Crystal	Space group	System	Functional	Remark	Surface energy σ [J m⁻²]
L11 CoPt	R-3m	(11-20) slab, 5.4 Å slab	PET-OMat-S (machine-learned potential)	-	2.2
B3BiAsSb	P3m1	(11-20) slab, 7.3 Å slab	PET-OMat-S (machine-learned potential)	-	0.9
PdNiGe2	Pmm2	(110) surface, 9.7 Å film	DFT (LDA)	doubtful: it includes the strain energy of another functional's geometry	1.0
rock-salt MgS	-	(001) slab, 5.2 Å slab	PET-OMAD-S+D3(BJ) (machine-learned potential)	-	0.7
TiPdSi2	Pmc2_1	(010) slab, 14.3 Å slab	DFT-PBEsol	-	1.6
In2Al2PAs3	Cm	(010) slab, 4.1 Å slab	DFT (LDA)	doubtful: it includes the strain energy of another functional's geometry	0.7
Ta4C5	I4/m	(001) slab, 8.8 Å slab	SevenNet-0 (machine-learned potential)	-	1.9
CrB	Cmcm	(001) surface, 4.3 Å film	MACE-MPA-0 (machine-learned potential)	-	3.7
Co2SbAsS2	P2_1	(001) slab, 17.2 Å slab	PET-OMat-S (machine-learned potential)	-	0.8
Ga3PAsSb	P3m1	(11-20) slab, 8.0 Å slab	MACE-MPA-0 (machine-learned potential)	-	0.5
Y2ScInN4	Cm	(010) slab, 6.8 Å slab	MACE-MPA-0 (machine-learned potential)	-	1.7
Cu2O	Pn-3m	(111) surface, 10.0 Å film	SevenNet-0 (machine-learned potential)	-	0.7